First-principles data

Within r2SCAN ΔSCF on r2SCAN+rVV10 geometries, a surface Zn atom (bonded to 3 O, and to I of the adsorbate; 1.4 Å below the adsorbate-free surface's top heavy atom) beside the adsorbed product of the step O-H* + SnI4 → O-SnI3* + HI on hydroxylated w-ZnO(0001) with a bridging OH coverage of 5.6 nm⁻² (coverage 0.92 per nm²) (remark: its lab check passed, but had no case like this; the slab has an unscreened polarization field; the product may have lower forms) is found to have a final-state (screening) contribution to the Zn 2p3/2 binding energy shift from the substrate line of -0.17 eV.